Calculated properties

When WCu2Te4 (space group I-42m, #121) is calculated with the study of doping limits (r2SCAN+rVV10, against HSE06's band edges), the p-type doping limit above the VBM is 0.07 eV and the EC − EF at the n-type doping limit is -0.16 eV.
We ran RPBE on a SnMn2N3(110) slab (space group Cmc21, #36) (slab: large) and found that its DFT (RPBE) adsorption energy for H* is -0.60 eV, its DFT (RPBE) adsorption energy for Cl* is -0.38 eV and its DFT-RPBE ΔΔE_ads(H − Cl) is -0.23 eV.
We ran r²SCAN on VZn2O4 (space group Imma, #74) and found that its net spin moment is 0.00 μB per atom.
When NiBiKTeO6 (space group Pc, #7) is calculated with r2SCANh, the calculated smallest direct band-gap energy Eg,dir is 3.73 eV, the crystallographic density Dx is 7.05 g cm⁻³ and the E_hull (compound itself excluded from the hull) is 49 meV/atom.